DFT results

DFT-r2SCAN run on (0001)-oriented rhombohedral CdRh4Mg3 surface (R-3m) finished: surface energy = 1.8 J/m²
a fit to the RPA's screening (on r²SCAN's bands) run on delafossite AgAlO2 (R-3m) finished: inverse range of the screening = 1.41 Å⁻¹